Calculated properties

Ta<sub>2</sub>Ti<sub>3</sub>Ir (#166) by DFT-LDA (remark: doubtful: it includes the strain energy of another functional's geometry) → E<sub>form</sub> -0.3 eV per atom
MgTiCu2 (P4/mmm) by PET-OMat-S (machine-learned potential) → E<sub>form</sub> -0.1 eV per atom
CsKPH (#156) by DFT (PBEsol) → E<sub>form</sub> -0.3 eV per atom
Y<sub>6</sub>Si<sub>3</sub>TeS<sub>2</sub> (#12) by hybrid DFT (HSE06) → E<sub>form</sub> -1.5 eV per atom